DFT results

Compound, Symmetry, System, Method, Remark, Energy of substitution [eV]
C15 TaCo2, Fd-3m, "substitutional Fe impurity at the Co site, substitution level 1/16", DFT (PBE), -, -0.04
Ga4TeSSe2, P3m1, "substitutional I impurity at the S site, substitution level 1/4", DFT-LDA, doubtful: it includes the strain energy of another functional's geometry, 1.08
Ge3Si3N8, P-6, "B substituting for Si, 1 in 6", MACE-MPA-0 (machine-learned potential), -, 2.17
wurtzite CdS, -, "substitutional Mg impurity at the Cd site, substitution level 1/18", DFT (PBE), -, -1.53
Hf2Ta3NbN6, P-6m2, "substitutional Sb impurity at the Nb site, substitution level 1/4", DFT (PBEsol), -, 6.67
ScInGa2O6, R3, "substitutional Zn impurity at the In site, substitution level 1/4", SevenNet-0 (machine-learned potential), -, 1.42
TiNbRu4Al2, R-3m, "Hf substituting for Nb, 1 in 4", DFT (PBEsol), -, -0.12
TiO2, P6222, "Er substituting for Ti, 1 in 9", r2SCAN meta-GGA, doubtful: it includes the strain energy of another functional's geometry, 2.15
AlIn3As4, P-43m, "substitutional Zn impurity at the Al site, substitution level 1/4", r2SCAN+D4+SOC, doubtful: it includes the strain energy of another functional's geometry, 1.09
ScCd3, P63/mmc, "substitutional Zr impurity at the Sc site, substitution level 1/6", optB88-vdW, doubtful: it includes the strain energy of another functional's geometry, 0.56
A15 Mo3Ga, Pm-3n, "substitutional Ge impurity at the Ga site, substitution level 1/8", PET-MAD-S 1.6 (machine-learned potential), -, 0.21
MgAlB4, Immm, "substitutional Hg impurity at the Al site, substitution level 1/4", DFT (PBEsol), -, 3.27
MgAl2, I41/amd, "In substituting for Al, under +1.5% of biaxial strain in the (001) plane, 1 in 16", PET-OMAD-S (machine-learned potential), -, 0.24
4H-Ge, P63/mmc, "substitutional In impurity (site 1 of 2), substitution level 1/32", rev-vdW-DF2, doubtful: it includes the strain energy of another functional's geometry, 0.62
HfTa2Nb2C5, Cm, "substitutional N impurity at the C site (next to 3 Nb and 3 Ta), substitution level 1/15", r2SCAN meta-GGA, -, -0.99
maldonite (Au2Bi), -, "substitutional Ge impurity at the Bi site, substitution level 1/8", DFT (PBEsol), -, 0.77
CaHF, F-43m, "substitutional La impurity at the Ca site, substitution level 1/8", WC, -, 1.50
CdAl2Se4, I41/amd, "substitutional Ag impurity at the Cd site, substitution level 1/4", DFT (PBEsol), -, 1.41
B1 PbSe, -, "substitutional Sb impurity at the Pb site, substitution level 1/16", PET-OMat-S (machine-learned potential), -, 1.00
MgCu2-type ScNi2, -, "substitutional Ti impurity at the Sc site, substitution level 1/8", DFT (PBE), -, 0.60
In2PSb, R3m, "substitutional Ge impurity at the In site (next to 3 P and 1 Sb), substitution level 1/14", DFT (PBE), -, 1.15
C15 ZrMo2, Fd-3m, "substitutional Hf impurity at the Zr site, substitution level 1/8", revTPSS, doubtful: it includes the strain energy of another functional's geometry, -0.09
LiPdGa2, Fm-3m, "substitutional Ge impurity at the Ga site, substitution level 1/16", revPBE, doubtful: it includes the strain energy of another functional's geometry, 0.42
HfTi3Si4, Pm, "W substituting for Hf, 1 in 4", DFT (PBE), -, 1.58
CdHgZnTe3, P1, "Sb substituting for Te (site 1 of 6), 1 in 18", DFT (PBE), doubtful: it includes the strain energy of another functional's geometry, 1.27
LaAgPb5, P4/mmm, "substitutional Zr impurity at the La site, substitution level 1/4", MACE-MPA-0 (machine-learned potential), -, 2.19
Na3CuO2, R-3c, "substitutional Zn impurity at the Cu site, substitution level 1/4", DFT (PBE), -, 0.77
GeSiO4, Cmmm, "substitutional In impurity at the Si site, substitution level 1/4", DFT-LDA, doubtful: it includes the strain energy of another functional's geometry, 6.48
SrTiO3, P4/mmm, "substitutional Ta impurity at the Ti site, 1-in-8 doping, with -0.75% equibiaxial strain parallel to (001)", optB88-vdW, doubtful: it includes the strain energy of another functional's geometry, 0.80
Mo2SSe2Te, P3m1, "substitutional Sb impurity at the Se site (site 1 of 2), substitution level 1/8", DFT-LDA, doubtful: it includes the strain energy of another functional's geometry, 1.87
InAlPSb, P1, "substitutional Fe impurity at the Al site (site 3 of 3), substitution level 1/6", optB88-vdW, doubtful, 2.10
hexagonal Li3P, P63/mmc, "substitutional Si impurity at the P site, substitution level 1/6", MACE-MPA-0 (machine-learned potential), -, 2.36